Calculated properties

ZrN in Fm-3m, vacancy-assisted Ga migration, on N's site, paired with a vacancy of N; RPBE on r2SCAN geometries (remark: not checked against measurements); binding energy of the solute–vacancy pair (positive values mean binding) 0.16 eV
carbon on the oxygen site with added hydrogen near the interface of a-Al2O3 on a-InGaZn4O7, 6.6 Å into the amorphous InGaZn4O7 from interface 1; HSE06 (remark: one site in one model; includes a wider rearrangement of the stack; the passivant doesn't stay bonded at the defect; not checked against measurements); H dissociation energy to interstitial H 6.9 Å into a-InGaZn4O7, E_F at the CBM of a-InGaZn4O7 -0.18 eV
MoC in P-6m2, vacancy-assisted Ga migration, on C's site, paired with a vacancy of C, rich limits set by the pure elements or spontaneous vacancies, ignoring other compounds; optB86b-vdW on r2SCAN geometries (remark: the same calculation in r2SCAN missed its lab check; diffusion in real samples may be far faster); Q with thermal equilibrium vacancies (Mo-rich limit) 3.60 eV; Q with thermal equilibrium vacancies (C-rich limit) 4.05 eV
Cp2WH2/N2O thermal ALD of W on W(110), doses: 10 Pa for 2 s then 100 Pa for 10 s, with 5 s purges; a mean-field microkinetic model on optB88-vdW//rev-vdW-DF2 (worse than guessing on published processes) (remark: this model missed its lab check; the precursor already loosens a ligand as it lands; the model has no sink for the precursor's carbon, so any that stays limits growth; no sign that the precursor is stable; saturation is unsure, as dense layers rebuild the surface); maximum ALD window temperature in a 50–400 °C scan 400 °C
unmodified aluminum (111), ordered monolayer of the phosphonic acid C11H25O4P (R-PO(OH)2 → RPO3H* + ½ H2, R = 11-hydroxyundecyl), 4.84 molecules per nm², 1 per cell; BEEF-vdW on rev-vdW-DF2 geometries (remark: this kind of calculation missed its lab check; such changes were mostly too negative; a thicker slab binds a little more weakly; its size may be too small, as electrons can leak through the layer); Φ_coated − Φ_uncoated -2.21 eV
amorphous InGaZnO4 (cooled at 3 K/ps), O atom (neighbours Zn at 1.98 Å (which has 4 O), In at 2.08 Å (5 O), In at 2.13 Å (5 O), In at 2.54 Å (4 O); 3.09 Å from the defect) at an O vacancy (charge 0; the missing O was bonded to 3 In; nearest metals In at 1.9 Å, In at 2.0 Å, In at 2.1 Å, Zn at 2.9 Å and Ga at 3.4 Å), 1 eV broadening, energy scale calibrated to ZnO's measured peak; r2SCAN with a full core hole (remark: such values missed their lab check; a learned potential made the glass); O K-edge onset energy (σ = 0.25 Mb) 531.13 eV; center of gravity of the O K-edge absorption from 528 to 548 eV 538.17 eV; O K-edge XAS peak position (1st of 4 peaks) 532.4 eV; hν at the 2nd of 4 O K-edge absorption maxima 535.1 eV; oxygen K-edge NEXAFS peak position (3rd peak out of 4) 537.6 eV; E_peak (O K-edge XAS, peak 4 of 4) 541.4 eV
reaction Co(tmeda)Cl2* → Co(CH3N(CH3)CH2CHN(CH3)CH3)Cl2* + H* on Si-terminated CoSi2(111) precovered with 16.1 Si per nm², 1.49 nm² cell, tmeda: tetramethylethylenediamine; rev-vdW-DF2 (remark: this method missed its lab check on clean surfaces' barriers; only an estimate, as no saddle converged; a reactant or product has no intact minimum); transition-state energy referenced to the vapour-phase reactant -0.95 eV
Gd-doped tetragonal (P42/nmc) Hf0.25Zr0.75O2 with Gd on 6.25% of cation sites and compensating vacancies on 1.56% of O sites, stress-free, one quasi-random Zr23Hf7Gd2O63 cell; r2SCAN+rVV10; effective number of nearest neighbors of Gd 7.8; mean bond distance of Gd to its bonded neighbours 2.351 Å; effective number of nearest neighbors of Zr 6.7; mean bond distance of Zr to its bonded neighbours 2.155 Å; effective number of nearest neighbors of Hf 6.5; mean bond distance of Hf to its bonded neighbours 2.131 Å